DFT results

TiNiGeSi [Pmn21], (100) surface, 3.8 Å film / PBEsol / average DOS within approximately ±0.2 eV of the Fermi level 0.630 states/eV per atom